Crystal	Symmetry	Functional	Result
In4CsBr5	I4/mmm	HSE06 hybrid DFT	calculated Eg (direct) 2.25 eV; calculated Eg (with SOC) 2.20 eV
K2TeSe3	P21/c	HSE06 hybrid DFT	calculated Eg (direct) 2.62 eV; calculated Eg (with SOC) 2.46 eV; calculated min. direct gap (incl. SOC) 2.57 eV
YbBr3 (ytterbium tribromide)	C2/m	HSE06 hybrid DFT	calculated Eg (direct) 2.52 eV
PdCaF6	P-31c	HSE06 hybrid DFT	calculated Eg (direct) 4.39 eV; calculated Eg (with SOC) 4.38 eV
La6TeO12	R-3	HSE06 hybrid DFT	calculated Eg (direct) 4.72 eV; calculated Eg (with SOC) 4.58 eV; calculated min. direct gap (incl. SOC) 4.71 eV
Li2SrSiO4 (lithium strontium orthosilicate)	P3121	GW (G0W0@r2SCAN)	calculated Eg (direct) 8.05 eV; spectral weight of the quasiparticle peak at the VBM 0.80; quasiparticle weight at the conduction band minimum 0.87; calculated Eg (with SOC) 7.83 eV; calculated min. direct gap (incl. SOC) 8.05 eV
K3GeO3NH2	P-1	HSE06 hybrid DFT	calculated Eg (direct) 5.07 eV; calculated Eg (with SOC) 5.00 eV
C18H10F4	P-1	HSE06 hybrid DFT	calculated Eg (direct) 3.94 eV; calculated Eg (with SOC) 3.35 eV